First-principles data

gas-phase ligand-exchange reaction SiHCl3 + Zn(C2H5)2 → SiHCl2CH2CH3 + Zn(C2H5)Cl
functional: ωB97M-V//ωB97X-D3(BJ)
remark: not checked against measurements
enthalpy change from reactants to products at 298 K: -91.7 kJ/mol
ΔG of reaction at 100 °C and 1 bar: -91.1 kJ/mol
ΔG of reaction at 200 °C and 1 bar: -91.0 kJ/mol
ΔG of reaction at 300 °C and 1 bar: -90.8 kJ/mol
ΔG of reaction at 400 °C and 1 bar: -90.7 kJ/mol

the gas-phase reaction RhH(PF3)4 → Rh(PF3)4 + H
functional: r2SCAN+rVV10//PBE0-D3(BJ)
remark: not checked against measurements
molar enthalpy of reaction at 298 K: 309.7 kJ/mol

gas-phase reaction ZrBr4 + NH3 → ZrBr3(NH2) + HBr
functional: r2SCAN-D4//PBE0-D3(BJ)
remark: not checked against measurements
reaction enthalpy change, ΔH_rxn (298 K): 81.0 kJ/mol

gas-phase reaction SiH3N(CH3)2 → SiHN(CH3)2 + H2
functional: RPBE//PBE0-D3(BJ)
remark: not checked against measurements
molar enthalpy of reaction at 298 K: 124.8 kJ/mol

the gas-phase reaction HfCp2Cl2 + SiH(NH2)3 → HfHCpCl2 + Si(NH2)3(cyclo[CHCHCHCHCH]), second reactant: a molecular model of a hydride on nitride; surface modeled: silicon nitride
functional: ωB97M-V//ωB97X-D3(BJ)
remark: not checked against measurements
enthalpy change from reactants to products at 298 K: 149.1 kJ/mol
ΔG of reaction at 100 °C and 1 bar: 136.7 kJ/mol
ΔG of reaction at 200 °C and 1 bar: 133.9 kJ/mol
ΔG of reaction at 300 °C and 1 bar: 131.1 kJ/mol
ΔG of reaction at 400 °C and 1 bar: 128.3 kJ/mol

the gas-phase reaction Al(CH3CH(CH2)CH3)2(Me-amd) → AlH(CH3CH(CH2)CH3)(Me-amd) + CH3C(CH2)CH3, Me-amd: N,N'-dimethylacetamidinate
functional: rev-vdW-DF2//PBE0-D3(BJ)
remark: not checked against measurements
molar enthalpy of reaction at 298 K: 92.0 kJ/mol

the gas-phase reaction Al(NMe2)3 + HF → AlF(NMe2)2 + HNMe2
functional: ωB97M-V//PBE0-D3(BJ)
remark: not checked against measurements
reaction enthalpy change, ΔH_rxn (298 K): -100.9 kJ/mol
ΔGr at 298 K and 1 bar: -114 kJ/mol
ΔGr at 500 K and 1 bar: -123 kJ/mol
ΔGr at 700 K and 1 bar: -132 kJ/mol

gas-phase reaction B(OEt)3 + NH3 → B(NH2)(OEt)2 + EtOH
functional: CCSD(T)//PBE0-D3(BJ)
remark: not checked against measurements
reaction enthalpy change, ΔH_rxn (298 K): 40.7 kJ/mol